Computed values

Formula & Case & Theory & Remark & Enthalpy of mixing from the two-dimensional end members Al4TeSeS2 and Ga4TeSeS2 of the same structure type [meV atom⁻¹] \\
\hline
Al3Ga5Te2Se2S4 & two-dimensional structure & DFT-PBEsol & doubtful: it includes the strain energy of another functional's geometry & 0.336 \\